Computed values

## gaseous WO(OH), name: hydroxooxotungsten
G0W0@ωB97X-D3(BJ)//ωB97X-D3(BJ) results
remark: not checked against measurements
binding energy of occupied level 1 (counted from the highest, with levels of like energy grouped): 8.8 eV
binding energy of occupied level 2 (counted from the highest, with levels of like energy grouped): 8.9 eV
binding energy of occupied level 3 (counted from the highest, with levels of like energy grouped): 9.2 eV
binding energy of occupied level 4 (counted from the highest, with levels of like energy grouped): 12.1 eV
binding energy of occupied level 5 (counted from the highest, with levels of like energy grouped): 12.2 eV
binding energy of occupied level 6 (counted from the highest, with levels of like energy grouped): 12.5 eV

## pristine (0001) facet of Ti, ordered monolayer of the phosphonic acid C10H6F17O3P (R-PO(OH)2 → RPO3H* + ½ H2, R = 1H,1H,2H,2H-perfluorodecyl)
BEEF-vdW on rev-vdW-DF2 geometries results
remark: not checked against measurements; r2SCAN+rVV10's magnetism here may be an artefact; a small difference, which magnifies errors; at one density or more, a packing with broken molecules is lower, so the layer may not last; at one density or more, without spin, though the layer may be magnetic; at one density or more, a packing that reacted further is lower, so the layer may not last
reaction energy per added molecule (on going from 2.69 to 3.37 per nm², negative if favourable): -4.3 eV

## a-InGaZnO (In:Ga:Zn = 4:1:1), O atom (bonded to 4 In; to 3 In without the defect; 3.79 Å from the defect) at interstitial H (charge +1; as a hydroxyl; nearest metals Zn at 2.3 Å, Ga at 2.5 Å, In at 2.6 Å, In at 3.4 Å and In at 3.4 Å)
HSE06 on r2SCAN geometries results
remark: such values missed their lab check; a learned potential made the glass; includes a lasting rearrangement of the glass
quadrupole coupling C_Q of ¹⁷O: 1.94 MHz

## ferroelectric lithium metaniobate [R3c, no. 161], potassium-for-niobium substitution
DD-RSH-CAM results
distance from the K atom to its nearest neighbour, O (charge +4): 2.52 Å
displacement of the K atom from the lattice site (charge +4): 0.44 Å
distance from the K atom to its nearest neighbour, O (charge +2): 2.57 Å
displacement of the K atom from the lattice site (charge +2): 0.37 Å
distance from the K atom to its nearest neighbour, O (charge 0): 2.39 Å
displacement of the K atom from the lattice site (charge 0): 0.41 Å

## the first transition state in the aqueous cleavage of the Si-O bond of Si(OH)3-OSi(OH)3 (a cluster model of SiO2) by water, 6 further explicit waters, in pure water, associative path; at this point: Si-O forms
B3LYP-D4/C-PCM results
Si-O distance (bond to the leaving group): 1.637 Å
magnitude of the imaginary frequency: 96 cm-1
Si-O distance (forming bond): 2.187 Å
angle between the forming bond and the bond to the leaving group: 85 degrees

## monolayer MoS2 with F substituting for S at 1.4 per nm², recoil ejection of F from the surface, kick along the outward normal to the F atom, which has 3 F-Mo bonds to the surface and lies 0.27 Å below the highest atom, 1.40 nm² cell at 0 K
PBEsol on r2SCAN geometries results
remark: not checked against measurements
frozen-atom removal energy (to take neutral F far away with every atom frozen): 4.87 eV

## zinc-blende cadmium(II) telluride [F-43m, no. 216], osmium-for-cadmium substitution, net spin 0 μB at charge +2 and 1 μB at charge +1
r2SCAN results
remark: this method missed its lab check
transition level above valence band (+2/+1): 0.33 eV
transition level below conduction band (+2/+1): 0.84 eV

## aqueous conversion of [Zr(C7H5O3)(OH)3(H2O)2] (octahedral, singlet, ligand bound by 1 carboxyl O, protonated at phenolic O) to [Zr(C7H4O3)(OH)2(H2O)2] (octahedral, singlet, ligand bound by 1 carboxyl O and 1 phenolic O), balanced by liquid water; ligand, in any protonation state: salicylate
ωB97M-V/SMD//B3LYP-D4 with 12 explicit outer waters and a learned potential's vibrations results
remark: not checked against measurements; unsure by about 10 kJ/mol
standard Gibbs energy change at 25 °C: 6.0 kJ/mol

## wurtzite GaN with Mg on 8.33% of the cation sites and Si on 8.33% of the cation sites, (0001) film at 0% biaxial strain, one quasi-random Ga40Mg4Si4N48 cell, uniform polarization reversal through the layered hexagonal structure
LDA results
remark: not checked against measurements
switching barrier: 537.8 meV per formula unit
energy of the reversed state relative to the start, with the dopants left in place: 2.1 meV per formula unit
spontaneous polarization (half the charge switched along c): 137.2 μC/cm²

## W diffusion along the Σ9 (221)[1-10] symmetric tilt grain boundary in bcc Mo
RPBE results
remark: the same calculation in r2SCAN missed its lab check
energy of the substitutional W above the most stable state of W there: 0.00 eV
energy of the pair of substitutional W and a vacancy on Mo sites above the most stable state of W there: 0.57 eV
energy of the W interstitial or interstitialcy above the most stable state of W there: 0.66 eV

## (001)Si/Al2O3 structure, O atom (bonded to 1 H at 0.99 Å and 2 Al at 1.78 to 1.79 Å; bonded to the added H; 2.1 Å into the amorphous Al2O3 from the interface) at interstitial H (charge +1; 1.5 Å into the amorphous Al2O3 from the interface) in a stack
HSE06 ΔSCF results
remark: atoms' shifts narrowly missed their lab check; one small model of the interface
core-level O 1s binding-energy shift (relative to the same atom without the defect): 3.95 eV

## RhCp(CO)2 adsorbed on Rh(211) precovered with 7.3 CO per nm², 1.78 nm² cell
rev-vdW-DF2 results
shortest bond from adsorbate Rh to surface Rh: 2.63 Å
shortest bond from adsorbate C to surface Rh: 2.06 Å
longest Rh-C bond length within the adsorbate: 2.25 Å
longest C-C bond length within the adsorbate: 1.47 Å
longest C-O bond length within the adsorbate: 1.21 Å

## low quartz (silicon(IV) oxide), pair made of a tin-for-silicon substitution and a sulfur-for-oxygen substitution, net spin 1 μB at charge +3 and 0 μB at charge +2, in a metastable form at charge +2
HSE06 results
remark: it has rearranged away from the named sites; one charge is never the lowest (negative U); an unsure charge correction; such energies were too low in their lab check
vertical emission energy if radiative (electron capture at charge +3): 4.72 eV
vertical photoionization energy (electron release from charge +2): 7.74 eV
vertical emission energy if radiative (hole capture at charge +2): 0.09 eV
vertical photoionization energy (hole release from charge +3): 3.10 eV

## cubic indium sesquioxide, pair made of a nitrogen-for-oxygen substitution and a magnesium-for-indium substitution, charge +1, spin 1/2, on the In site with 6 O at a mean 2.19 Å, about C1 symmetry, nucleus: O with 1 N at 1.37 Å and 1 Mg at 2.12 Å, 1.37 Å from the atom with the most spin
PBEsol on HSE06 geometries results
isotropic ¹⁷O hyperfine coupling a: -11.8 MHz
axial ¹⁷O hyperfine coupling b (A∥ = a + 2b): -41.6 MHz
quadrupole coupling eQVzz/h of ¹⁷O: -10.4 MHz
net spin on the atom (in its Voronoi cell): 0.247 electrons

## H3PO4-assisted hydrolysis of the Si–Si bond in the silicon cluster model Si(SiH3)2F-SiH3 in aqueous solution, 3 further explicit waters, etchant at 1 mol/L, associative path
ωB97M-V/SMD//B3LYP-D4 results
remark: this method missed its lab check; the change with temperature is unreliable
Gibbs energy barrier at 80 °C (largest rise from the reactants or any minimum reached first): 123.2 kJ/mol
log10 of the Eyring rate per bond in s⁻¹ (80 °C, 1 mol/L of etchant): -5.4
Gibbs energy barrier at 160 °C (largest rise from the reactants or any minimum reached first): 139.3 kJ/mol
log10 of the Eyring rate per bond in s⁻¹ (160 °C, 1 mol/L of etchant): -3.8

## amorphous indium-zinc oxide (5:1 In:Zn), O atom (neighbours In at 2.17 Å (which has 5 O), In at 2.20 Å (5 O), In at 2.29 Å (5 O), In at 2.45 Å (5 O); 2.4 Å from the defect) at an O vacancy (charge +2; the missing O was bonded to 3 In; nearest metals In at 2.5 Å, In at 2.6 Å, In at 2.6 Å, In at 3.4 Å and In at 3.4 Å)
r2SCAN results
remark: not checked against measurements; a learned potential made the glass; without the cell's charged background, about 0.2 eV higher per unit of positive charge; with the core hole its sign may differ
initial-state O 1s binding-energy shift (relative to its element's mean in the defect-free film): 0.98 eV
initial-state O 1s binding-energy shift (relative to the same atom without the defect): 0.69 eV

## gaseous SiF3(OtBu), name: (tert-butoxy)trifluorosilane
G0W0@ωB97X-D3(BJ)//ωB97X-D3(BJ) results
binding energy of occupied level 7 (counted from the highest, with levels of like energy grouped): 15.5 eV
binding energy of occupied level 8 (counted from the highest, with levels of like energy grouped): 15.9 eV
binding energy of occupied level 9 (counted from the highest, with levels of like energy grouped): 16.4 eV
binding energy of occupied level 10 (counted from the highest, with levels of like energy grouped): 16.5 eV
binding energy of occupied level 11 (counted from the highest, with levels of like energy grouped): 16.6 eV
binding energy of occupied level 12 (counted from the highest, with levels of like energy grouped): 16.8 eV

## amorphous gallium-zinc oxide (1:1 Ga:Zn), O atom (bonded to 2 Ga and 1 Zn; 3.13 Å from the defect) at interstitial H (charge +1; as a hydroxyl; nearest metals Ga at 2.4 Å, Zn at 2.6 Å, Ga at 2.7 Å, Zn at 2.9 Å and Ga at 3.1 Å)
r2SCAN results
remark: such values missed their lab check; a learned potential made the glass
quadrupole coupling C_Q of ¹⁷O: 4.93 MHz
field-gradient asymmetry η: 0.76

## 3C-SiC [F-43m], Pt on Si's site, 3C polytype, charge 0, spin 1, about Cs symmetry, nucleus: Pt with 4 C at 2.04 to 2.05 Å, part of the defect and with the most spin
PBEsol on HSE06 geometries results
remark: transition-metal guests' couplings missed their lab check; the ground state is unsure; the orbital term is left out, and may be large
axial ¹⁹⁵Pt hyperfine coupling b (A∥ = a + 2b): -68.9 MHz

## monoclinic zirconium oxide, pair made of a strontium-for-zirconium substitution and an aluminum-for-zirconium substitution, charge -3, atom: O with 1 Al at 1.81 Å, 1 Zr at 2.02 Å and 1 Sr at 2.39 Å, 1.8 Å from the defect
r2SCAN results
Bader charge of O (ground state): -1.44 e
change in the Bader charge of O (from the perfect crystal): -0.14 e

## shorted capacitor of wurtzite Al0.67Sc0.33N (0001) on Al(111) and under Ru(0001), 8 cation planes thick, ordered alloy with zigzag chains of the rarer cation, fcc Al and hcp Ru strained to fit the film, abrupt single-domain model, at the bottom electrode
RPBE on r2SCAN+rVV10 geometries results
remark: the same calculation in r2SCAN+rVV10 missed its lab check; an electrode reconstructed; includes any change in the interface's bonding
change in the electron barrier on polarization switching (pointing away from the electrode minus toward it): 0.09 eV

## amorphous indium-gallium oxide (1:2 In:Ga), Ga atom (bonded to 5 O; 2.11 Å from the defect) at an O vacancy (charge +2; the missing O was bonded to 2 In and 1 Ga; nearest metals Ga at 2.1 Å, In at 2.2 Å, In at 2.4 Å, Ga at 2.9 Å and Ga at 3.4 Å)
LAK on r2SCAN geometries results
remark: such values missed their lab check; a learned potential made the glass; the sign means little, as η is near 1
quadrupole coupling C_Q of ⁷¹Ga: 7.0 MHz

## anatase titanium(IV) oxide, pair made of an yttrium-for-titanium substitution and a nitrogen-for-oxygen substitution, in its lowest form at each charge
r2SCAN results
remark: the supercell may bias an open shell's anisotropy; not checked against measurements
lowest principal value of the elastic dipole (positive if it expands the crystal) (charge +1, Fermi level at the valence band top): 23.7 eV
middle principal value of the elastic dipole (positive if it expands the crystal) (charge +1, Fermi level at the valence band top): 24.1 eV
highest principal value of the elastic dipole (positive if it expands the crystal) (charge +1, Fermi level at the valence band top): 27.8 eV

## splitting of CH3NH2* into CH3* and NH2* on the scandium/silicon-terminated (010) face of ScSi (c the shortest axis, b the longest)
rev-vdW-DF2 results
remark: this method missed its lab check
activation barrier from the adsorbed reactant: 1.40 eV
energy of the transition state relative to the gas-phase reactant: 0.23 eV

## Si(100)-(2×1):H with one H bonded to each Si of every dimer, band of the rock of CH3 bonded to Si (mixed with the antisymmetric Si-C stretch of CH3 bonded to Si; the 3rd highest in wavenumber of 3 such; 2 modes per cell) at the reacting site after the step Si-H* + SiMe3Cl → Si-SiMe3* + HCl, 1.2 nm² cell
r2SCAN+rVV10 results
remark: the product may have lower forms
harmonic wavenumber of the band's lowest mode: 671 cm-1
harmonic wavenumber of the band's highest mode: 694 cm-1

## polar orthorhombic hafnium dioxide [Pca2_1, no. 29], pair made of a silicon-for-hafnium substitution and a silicon-for-hafnium substitution, charge -1, spin 1/2, about C1 symmetry
HSE06 results
remark: this charge is never the stable one; the electron may be partly the host's own
net spin on all the Hf atoms: 0.03 electrons
net spin on all the O atoms: 0.35 electrons
net spin on all the Si atoms: 0.62 electrons

## reaction Co(CH3CH(CH3)NCHCHNC(CH3)CH3)(iPr-dad)* → Co(iPr-dad)* + CH3CH(CH3)NCHCHNC(CH3)CH3* on Al/Co-terminated CoAl(110), iPr-dad: 1,4-diisopropyl-1,4-diazabutadiene
optB88-vdW//rev-vdW-DF2 results
remark: the same calculation in rev-vdW-DF2 missed its lab check; the program warned about an electronic state; the barrier may be far too high, as the path may not begin at the reactant's lowest pose
activation barrier from the adsorbed reactant: 0.96 eV

## the aqueous cleavage of the Si-C bond of SiF3-C6H5 (a cluster model of a low-k film, as made or after a plasma) by HF, 3 further explicit waters, etchant at 1 mol/L, associative path
ωB97M-V/SMD//B3LYP-D4 results
remark: this method missed its lab check; the change with temperature is unreliable
Gibbs energy barrier at 80 °C (largest rise from the reactants or any minimum reached first): 121.5 kJ/mol
log10 of the Eyring rate per bond in s⁻¹ (80 °C, 1 mol/L of etchant): -5.1

## BP (boron monophosphide) [F-43m, no. 216], substitutional N solute on the P site at a coherent (111) twin boundary, a rotation twin, charge 0
PBEsol on rescaled r2SCAN geometries (VASP) results
remark: not checked against measurements
segregation energy (on the site nearest the fault plane, negative if bound): 0.094 eV
segregation energy (on the lowest site near the fault, negative if bound): 0.003 eV

## RhF6 adsorbed on (110)-oriented, Al/Rh-terminated RhAl after prior adsorption of 4.0 C2H5 per nm², 1.01 nm² cell
RPBE//rev-vdW-DF2 results
remark: the same calculation in rev-vdW-DF2 missed its lab check on clean surfaces; the layer rearranges into a higher form than its reference, and a lower one may exist; an adsorbed state may be short-lived; it may split as it lands
adsorption energy (negative if bound): -4.68 eV

## CdMg3Te4 [P-43m, no. 215], iron-for-magnesium substitution, an ordered alloy
HSE06 results
remark: this method missed its lab check on levels
emission width at 300 K (electron capture at charge +1): 0.29 eV

## hydroxylated MgO(111), with 13.1 bridging OH per nm², after adsorbing 6.6 HCl per nm², removal of one surface atom as H2O(g), 0.92 nm² cell
r2SCAN+rVV10 results
remark: not checked against measurements; a rebuilt layer, which a real surface needn't reach; an upper bound
removal energy (at the easiest site found, with any ligands taken from the surface): 1.48 eV